beta-silicon nitride, Al_Si defect, defect charge -1, Cs point symmetry by DFT (r2SCAN) -> average distance between the defect Al atom and 4 neighboring N atoms 1.829 Å, total spin magnetic moment 0 Bohr magnetons